First-principles data

gaseous Rh(acac)2, name: bis(acetylacetonato)rhodium | binary-encounter-Bethe (BEB) theory on G0W0 levels//ωB97X-D3(BJ) (remark: not checked against measurements) | total EI cross section (8 eV) 0.0248 Å² | total EI cross section (10 eV) 0.971 Å² | total EI cross section (12 eV) 2.71 Å² | total EI cross section (15 eV) 6.33 Å² | total EI cross section (20 eV) 14.5 Å² | total EI cross section (30 eV) 26.4 Å²